Computed values

1. missing oxygen atom near the interface of o-Hf0.5Zr0.5O2(100) on a-Al2O3, at a depth of 0.1 Å in amorphous Al2O3 from interface 2, with 2 Al, 1 Hf and 1 Zr nearest neighbors: HSE06 hybrid DFT (remark: one site in one model; a lower structure may be missing; this method missed its lab check) (+2/0) charge transition level above the VBM of orthorhombic Hf0.5Zr0.5O2 4.23 eV, (+2/0) defect level below E_C of o-Hf0.5Zr0.5O2 1.33 eV, thermodynamic transition level ε(+2/0) relative to the valence band maximum of amorphous Al2O3 3.76 eV, E_c − E(+2/0), amorphous Al2O3 1.68 eV